Computed values

Within transition-state theory on optB88-vdW//r2SCAN+rVV10, tetrakis(dimethylamido)hafnium adsorbed on a full inhibitor layer of 1,2,4-triazole (bound by triazole + OH* → C2H2N3* + H2O; 4.2 per nm²) on amorphous HfO2 with 6.7 OH/nm² (1.19 nm² cell, gas at 10 Pa) (remark: not checked against measurements; one patch of a glass that a learned potential made; with estimated vibrations) is found to have a log10 of the fractional coverage of physisorbed or chemisorbed intact molecules in equilibrium with the gas at 250 °C, not counting reactions of -3.9.
Within transition-state theory on HSE06-D3(BJ)//r2SCAN+rVV10, MoO2Cl2 adsorbed on a full inhibitor layer of butylphosphonic acid (bound by BuPO3H2 + H* → PC4H10O3* + H2; 5.1 per nm²), less one molecule per cell, on H/Si(100)-(2×1) at one H per dimer atom (1.18 nm² cell, gas at 10 Pa) (remark: not checked against measurements; with estimated vibrations) is found to have a log10 of the fractional coverage of physisorbed or chemisorbed intact molecules in equilibrium with the gas at 400 °C, not counting reactions of -6.8.
Pentakis(dimethylamido)tantalum adsorbed on methyl-terminated amorphous SiO2 with residual OH (2.8 Si-CH3 and 1.4 OH per nm²), a model of SiOCH (1.45 nm² cell, gas at 10 Pa) was studied in transition-state theory on r2SCAN+rVV10 (remark: not checked against measurements; one patch of a glass that a learned potential made; the slab may have a lower form), where its log10 of the fractional coverage of physisorbed or chemisorbed intact molecules in equilibrium with the gas at 250 °C, not counting reactions equals -7.4.
Within transition-state theory on optB88-vdW//r2SCAN+rVV10, tricarbonyl(trimethylenemethane)ruthenium adsorbed on a full inhibitor layer of butanethiol (bound by BuSH → C4H9S* + ½ H2; 5.9 per nm²), less one molecule per cell, on clean Mo(110) (1.54 nm² cell, gas at 10 Pa) (remark: not checked against measurements; with estimated vibrations) is found to have a log10 of the fractional coverage of physisorbed or chemisorbed intact molecules in equilibrium with the gas at 250 °C, not counting reactions of -9.1.
Within transition-state theory on ωB97M-V//r2SCAN+rVV10, trimethylaluminium adsorbed on amorphous Al2O3 with 7.2 OH/nm² (1.11 nm² cell, gas at 10 Pa) (remark: not checked against measurements; includes a surface proton's move; one patch of a glass that a learned potential made; the slab has a lower form) is found to have a log10 of the fractional coverage of physisorbed or chemisorbed intact molecules in equilibrium with the gas at 250 °C, not counting reactions of 0.0.
Within transition-state theory on r2SCAN+rVV10, RuO4 adsorbed on a full inhibitor layer of 3-hexyne (bound by hexyne → C6H9* + ½ H2; 2.8 per nm²) on clean TiN (100) facet (1.78 nm² cell, gas at 10 Pa) (remark: not checked against measurements; its electronic state is in doubt; with estimated vibrations) is found to have a log10 of the fractional coverage of physisorbed or chemisorbed intact molecules in equilibrium with the gas at 250 °C, not counting reactions of 0.0.
HfCl4 adsorbed on native cobalt oxide, modelled as wurtzite CoO(0001) with 5.7 bridging OH/nm² (1.40 nm² cell, gas at 10 Pa) was studied in transition-state theory on HSE06-D3(BJ)//r2SCAN+rVV10 (remark: not checked against measurements; includes a rearrangement of the surface), where its log10 of the fractional coverage of physisorbed or chemisorbed intact molecules in equilibrium with the gas at 250 °C, not counting reactions equals 0.0.
Tricarbonyl(1,3-cyclohexadiene)ruthenium adsorbed on a full inhibitor layer of butylphosphonic acid (bound by BuPO3H2 → PC4H10O3* + ½ H2; 5.7 per nm²) on clean Ru(0001) (1.57 nm² cell, gas at 10 Pa) was studied in transition-state theory on optB88-vdW//r2SCAN+rVV10 (remark: not checked against measurements; the reference layer relaxed to a lower form; with estimated vibrations), where its log10 of the fractional coverage of physisorbed or chemisorbed intact molecules in equilibrium with the gas at 250 °C, not counting reactions equals -7.8.
Within transition-state theory on optB88-vdW//r2SCAN+rVV10, MoCl5 adsorbed on a full inhibitor layer of benzoic acid (bound by PhCOOH + NH2* → C7H5O2* + NH3; 4.3 per nm²), less one molecule per cell, on amorphous Si3N4 with 4.3 NH2 and 4.3 NH per nm² (1.16 nm² cell, gas at 10 Pa) (remark: not checked against measurements; one patch of a glass that a learned potential made; the slab has a lower form; with estimated vibrations) is found to have a log10 of the fractional coverage of physisorbed or chemisorbed intact molecules in equilibrium with the gas at 400 °C, not counting reactions of -7.2.
TiCl4 adsorbed on clean W(110) (1.13 nm² cell, gas at 10 Pa) was studied in transition-state theory on r2SCAN+rVV10, where its log10 of the fractional coverage of physisorbed or chemisorbed intact molecules in equilibrium with the gas at 250 °C, not counting reactions equals 0.0.
Butylphosphonic acid adsorbed on amorphous TiO2 with 4.1 OH/nm² (1.46 nm² cell, gas at 10 Pa) was studied in transition-state theory on ωB97M-V//r2SCAN+rVV10 (remark: not checked against measurements; one patch of a glass that a learned potential made), where its log10 of the fractional coverage of physisorbed or chemisorbed intact molecules in equilibrium with the gas at 250 °C, not counting reactions equals 0.0.
RuO4 adsorbed on a full inhibitor layer of methanesulfonic acid (bound by MeSO3H → CH3SO3* + ½ H2; 5.4 per nm²), less one molecule per cell, on bare Cu(111) (1.48 nm² cell, gas at 10 Pa) was studied in transition-state theory on optB88-vdW//r2SCAN+rVV10 (remark: not checked against measurements; the inhibitors move aside, over an unknown barrier; the reference layer relaxed to a lower form; with estimated vibrations), where its log10 of the fractional coverage of physisorbed or chemisorbed intact molecules in equilibrium with the gas at 250 °C, not counting reactions equals 0.0.
MoCl5 adsorbed on a full inhibitor layer of butanethiol (bound by BuSH + OH* → C4H9S* + H2O; 4.1 per nm²) on amorphous MoO3 slab with a surface OH density of 4.1 per nm², modeling the native oxide on molybdenum (1.46 nm² cell, gas at 10 Pa) was studied in transition-state theory on r2SCAN+rVV10 (remark: not checked against measurements; one patch of a glass that a learned potential made; with estimated vibrations), where its log10 of the fractional coverage of physisorbed or chemisorbed intact molecules in equilibrium with the gas at 400 °C, not counting reactions equals -8.0.